- hexagonal BaTiWO₆ in No. 182: r2SCAN D_calc 5.80 g/cm³, formation energy with respect to competing phases 33 meV per atom, energy of cohesion 6.52 eV atom⁻¹
- rhombohedral Ca₂HfTiO₆ in No. 146: r²SCANh E_form -3.52 eV atom⁻¹